Crystal; Symmetry; System; Theory; Remark; Result
Li3Zn; Fm-3m; -; GGA-PBE; -; "density of states within about 0.2 eV of the Fermi level 0.463 states/eV per atom; mean Fermi velocity 7.390 10⁵ m/s"
trigonal MoSnCaO6; #149; -; r²SCAN; -; theoretical band gap 2.38 eV
InGaP2; P-4m2; -; GGA-PBE; -; formation energy -0.30 eV/atom
orthorhombic YGe3; #63; ε_biax = -3% in the (001) plane; GGA-PBEsol; -; "density of states within about 0.2 eV of the Fermi level 0.302 states/eV per atom; energy relative to the unstrained cell 17.09 meV/atom; mean in-plane stress, positive in tension -4.808 GPa"
Ga4PAs3; Amm2; on the lattice of Al4PAs3; GGA-PBEsol; -; "mean distance to the nearest neighbour 2.413 Å; mean distance from the Ga site to its 4 nearest neighbours 2.435 Å"
rhombohedral GeZrO4; #166; -; GGA-PBEsol; -; theoretical band gap 1.74 eV
tetragonal ordered Ge0.5Si0.5S2; #82; -; PBE0@PBE; -; theoretical smallest direct gap 4.478 eV
HgBa2Ca2Cu3O8; P4/mmm; +2.4% uniaxial strain along [100], other dimensions held; GGA-PBEsol; doubtful; density of states within about 0.4 eV of the Fermi level 0.154 states/eV per atom
hexagonal ZrWS2Te2; #187; ε_biax = +1% in the (0001) plane; GGA-PBE; -; theoretical band gap 0.00 eV
Zr2Si; I4/mcm; +4.5% biaxial strain in the (001) plane; GGA-PBEsol; -; strain normal to the (001) plane -2.509 %
spinel ZnIn2O4; Fd-3m; +2% uniaxial strain along [110]; PBE0@PBE; -; theoretical band gap 3.53 eV
trigonal Sc2Ge2Te5; #164; ε_biax = -1% in the (0001) plane; r2SCAN+rVV10; -; theoretical smallest direct gap 0.757 eV
trigonal WGeC2; #156; -; MACE-MPA-0 (machine-learned potential); -; volume 12.3 Å³/atom
cubic InBi (indium monobismuthide); #216; -; LDA (VWN); -; density of states at the Fermi level 0.105 states/eV per atom
rhombohedral ordered Si0.5Ge2.5N4; #166; [11-20]–[1-100] shear strain: +6.75%; WC; -; theoretical band gap 1.44 eV
chalcopyrite SnCdSb2; -; ε_biax = +0.75% in the (001) plane; r²SCAN; -; "lattice constant a 6.619 Å; lattice constant c 12.86 Å; density 5.594 g/cm³; mean distance to the nearest neighbour 2.838 Å; shortest distance from Cd to its first shell of neighbours 2.836 Å; longest distance from Cd to its first shell of neighbours 2.836 Å"